When the etch step (*O)2SiF2 + H2O(g) + H2O(g) → (*O)SiF2(OH) + *OH + H2O(g) (H2O breaking the Si-O back bond, with a second H2O as the proton's relay; once the site has reacted with 1 HF) on α-cristobalite SiO₂(101) at a single-silanol coverage of 4.9 groups/nm² (simulation box with 1.63 nm² in-plane area) is calculated with r2SCAN+rVV10 (remark: the saddle covers only a later part of the step; the saddle covers only part of the step), the calculated gap of the thin slab with its surface states (at the transition state) is 6.56 eV.
We ran HSE06-D3(BJ)//r2SCAN+rVV10 on the etch step (*Si)GeHCl2 → *SiH + GeCl2(g) (GeCl2 leaving) on Si(111) with a monolayer of H (one on each outermost Si atom) (simulation box with 1.15 nm² in-plane area) (remark: its k-points omit Γ, so the gap may be too wide) and found that its calculated gap of the thin slab with its surface states (before the step) is 1.85 eV, its highest occupied level of the slab (before the step, relative to vacuum) is -5.78 eV, its lowest unoccupied level of the slab (before the step, relative to vacuum) is -3.93 eV, its calculated gap of the thin slab with its surface states (at the transition state) is 1.83 eV, its calculated gap of the thin slab with its surface states (after the step, with any gaseous product gone) is 1.85 eV and its highest occupied level of the slab (after the step, with any gaseous product gone, relative to vacuum) is -5.30 eV.
When the reaction N-SiH2(NEt2)* + NH2 → N-SiH(NEt2)* + NH3 (hydrogen abstraction by a radical; following N-H* + SiH2(NEt2)2 → N-SiH2(NEt2)* + HNEt2; the grafted Si is bonded to one NH of the surface) on β-Si₃N₄(0001) surface with 6.0 NH₂/nm² and 6.0 NH/nm² (simulation box cross-sectional area: 1.50 nm2) is calculated with HSE06-D3(BJ)//r2SCAN+rVV10, the calculated gap of the thin slab with its surface states (before the step) is 4.20 eV, the highest occupied level of the slab (before the step, relative to vacuum) is -4.97 eV, the lowest unoccupied level of the slab (before the step, relative to vacuum) is -0.77 eV, the calculated gap of the thin slab with its surface states (at the transition state) is 2.22 eV, the calculated gap of the thin slab with its surface states (after the step, with any gaseous product gone) is 2.65 eV and the highest occupied level of the slab (after the step, with any gaseous product gone, relative to vacuum) is -4.19 eV.